DFT results

ωB97M-V/SMD//B3LYP-D4 predicts that Si-N bond scission by aqueous H3PO4 in Si(OH)3-NH2 (a model cluster for Si3N4) (with 4 extra explicit water molecules and 1 M etchant, via an associative route) (remark: this method missed its lab check; the change with temperature is unreliable; ωB97M-V's Si-N barriers are far below those from measured etch rates) has a largest free energy barrier at 80 °C measured from the reactants or any preceding minimum of 20.4 kJ mol⁻¹, a base-10 logarithm of the per-bond Eyring rate in s⁻¹ at 80 °C and an etchant concentration of 1 mol L⁻¹ of 9.9, a largest free energy barrier at 160 °C measured from the reactants or any preceding minimum of 32.1 kJ mol⁻¹ and a base-10 logarithm of the per-bond Eyring rate in s⁻¹ at 160 °C and an etchant concentration of 1 mol L⁻¹ of 9.1. r²SCAN predicts that an O atom (bonded to 2 In and 1 Ga; to 3 In and 1 Ga without the defect; 2.81 Å from the defect) at interstitial H (charge -1; as H on metal; nearest metals In at 2.0 Å, In at 2.0 Å, In at 2.8 Å, In at 2.9 Å and In at 3.0 Å) in amorphous In-Ga-Zn-O (In:Ga:Zn = 3:1:1) (remark: such values missed their lab check; a learned potential made the glass; usually not the lowest form at this charge; includes a lasting rearrangement of the glass) has a nuclear quadrupole coupling constant C_Q of ¹⁷O of -1.66 MHz and an asymmetry parameter of the nuclear quadrupole interaction of 0.69. r²SCAN gives S impurity at the Σ9 (114)[1-10] symmetric tilt grain boundary in face-centered cubic Rh (on a Rh site at a distance of 0.8 Å from the grain boundary plane, 1 solute atom per 1.23 nm² of boundary) (remark: this method missed its lab check) an impurity segregation energy with respect to the substitutional position in bulk Rh (negative = attractive) of -1.01 eV. HSE predicts that C_i in ordered Hf0.5Zr0.5O2 [P-1, #2] (ordered alloy, chemical potentials referenced to the elemental phases) (remark: a lower state may be missing; not checked against measurements) has a defect formation enthalpy with the Fermi energy at midgap of 3.99 eV, a favored charge state for the Fermi level at the gap center of 2 e, a formation energy at the VBM for charge state +4 of -6.13 eV, a formation energy at the VBM for charge state +2 of -1.46 eV, a formation energy at the VBM for charge state +1 of 2.15 eV and a formation energy at the VBM for charge state 0 of 5.77 eV. ωB97M-V//ωB97X-D3(BJ) gives gaseous SiMeI (name: iodo(methyl)silicon) a GS spin multiplicity of 1. HSE06 on r2SCAN geometries gives an O atom (bonded to 4 In at 2.20 to 2.27 Å) in amorphous indium gallium oxide with an atomic In:Ga ratio of 2:1 (defect-free, melt-quenched sample 1) (remark: such values missed their lab check; a learned potential made the glass) a nuclear quadrupole coupling constant C_Q of ¹⁷O of 2.70 MHz. harmonic transition-state theory on rev-vdW-DF2 predicts that CH2CHC dissociation into CH2 and CHC on the Si-terminated (011) surface of PtSi (lattice axes b < a < c) (remark: this method missed its lab check on barriers) has a log10 k_fwd (s⁻¹) at 200 °C of -1.4, a log10 k_fwd (s⁻¹) at 300 °C of 1.4, a log10 k_fwd (s⁻¹) at 400 °C of 3.4 and a log10 of the reverse rate constant in s⁻¹ at 300 °C, per site at unit coverages of 5.9. r2SCAN+rVV10//rev-vdW-DF2 gives Zn7Ta6 [R-3m, #166] (remark: not checked against measurements) a formation energy per atom of -0.2 eV atom⁻¹. r2SCAN ΔSCF predicts that Mg_C in C [Fd-3m, #227] (charge -2, atom: C with 3 C at 1.48 Å and 1 Mg at 1.83 Å, 1.8 Å from the defect) (remark: such values missed their lab check) has a ΔBE(C 1s) vs. defect-free bulk of -4.72 eV, an initial-state component of the carbon 1s XPS chemical shift, referenced to the defect-free host of -4.83 eV and a screening contribution to the C 1s binding-energy shift with respect to the pristine crystal of 0.11 eV. r2SCAN + SOC predicts that TlTe [I4/mcm, #140] (r2SCAN-relaxed structure) (remark: without dispersion, so weakly bound layers or chains may lie too far apart) has a ρλ along the a axis at constant λ of 141 ×10⁻¹⁶ Ω m², a (ρ₀λ)_c, constant mean free path of 27.9 ×10⁻¹⁶ Ω m² and a resistivity × mean free path (constant MFP, based on direction-averaged conductivity) of 59.9 ×10⁻¹⁶ Ω m². transition-state theory on HSE06-D3(BJ)//r2SCAN+rVV10 gives the reaction WF6 → WF5* + F* at a full inhibitor layer of aniline (bound by aniline + OH* → C6H6N* + H2O; 4.5 per nm²) on a-Al2O3 with a surface OH coverage of 7.2 per nm² (10 Pa gas pressure, 1.11 nm² cell) (remark: not checked against measurements; a higher saddle may lie on the way; one patch of a glass that a learned potential made; the slab has a lower form; with estimated vibrations) a log10 of the surface reaction rate constant relative to the adsorbed state, k in s⁻¹, T = 400 °C of -8.9. r2SCAN+rVV10 predicts that the reaction SiH2* → Si* + H2(g) (elimination from an adsorbed fragment; the group's H leaves with one of its own H atoms) bridging the two atoms of one dimer (Ge and Ge) on otherwise clean Ge(001)-(2×1) surface (A = 2.56 nm² per surface cell) (remark: the saddle covers only part of the step) has a zero-point correction to the activation barrier of -0.08 eV. RPBE gives diffusion of the Co self-interstitial along the coincidence interface of B20 CoSi(001) with N-terminated TiN(111) (surface cell ratio 6:15, misorientation 0°, ε1 = 1.5% and ε2 = -2.4% in TiN) (remark: the same calculation in r2SCAN missed its lab check; an idealized interface; not relaxed in its magnetic state; the interface was relaxed in a higher electronic state) a segregation energy of the defect from the CoSi lattice interior (negative = trapped at the boundary) of -4.33 eV. RPBE on r2SCAN+rVV10 geometries gives single Y atom on freestanding monolayer 1H-MoS2 with an O_S substitutional defect in the upper face (remark: not checked against measurements) an energy barrier for penetration through the sheet from above, measured from the landing site of 5.12 eV and a permeation barrier through the sheet from the lower side, relative to the adsorption site where the atom lands of 4.02 eV. LAK on r2SCAN geometries predicts that a Zn atom (neighbours O at 1.90, 2.01, 2.01 and 2.07 Å; nearest metal Zn at 2.96 Å; 4.96 Å from the defect) at an O vacancy (charge +1; the missing O was bonded to 2 In and 2 Zn; nearest metals Zn at 2.0 Å, In at 2.1 Å, In at 2.4 Å, Zn at 2.8 Å and In at 3.4 Å) in amorphous In-Ga-Zn-O (In:Ga:Zn = 2:1:3) (remark: a learned potential made the glass; it may ionize in a larger cell; this form is never the stable one in HSE06) has a s contribution to the local spin moment in the PAW sphere of 0.005 electrons, an on-site p spin magnetisation within the PAW radius of 0.003 electrons and an atomic d spin population ρd within the PAW radius of 0.000 electrons. r²SCAN predicts that the O-site F dopant in a-InGaZnO4 (270 K/ps quench) (in place of O that had bonds to Ga (1.83 Å), Zn (2.02 Å) and In (2.14 and 2.21 Å), n-type limit (EF at CBM), ½F2 and ½O2 reservoirs) (remark: a learned potential made the glass; not checked against measurements; one site in one model; in a larger cell the conduction band may take its electrons; includes a lasting rearrangement of the glass) has a defect formation energy, q = -1 of 1.17 eV.